Computed values

Formula	Symmetry	Method	⟨V_Bader⟩(C) [Å^3]	⟨V_Bader⟩(H) [Å^3]	⟨V_Bader⟩(O) [Å^3]	⟨V_Bader⟩(N) [Å^3]
triclinic C10H18N4O6	P-1	r²SCAN+rVV10	6.6	4.9	16.8	13.6